{"formula": "rubidium iron molybdate", "sg": "P3̄m1", "xc": "PBEsol", "remark": "the highest polar mode's", "zone-center TO phonon frequency [cm^-1]": 944}
{"formula": "rock-salt cobalt monoxide", "xc": "PBE", "remark": "the mean of the levels into which its lower symmetry splits it", "zone-center TO phonon frequency [cm^-1]": 339, "measured": "zone-centre TO phonon 349 cm⁻¹ (infrared)"}